With LDA, we obtain for the Mn_Cu defect in In₃CuAs₂Te₂ in P-4m2, no. 115 (site fraction 1/4) (remark: doubtful: it includes the strain energy of another functional's geometry) a ΔE_sub of 0.68 eV.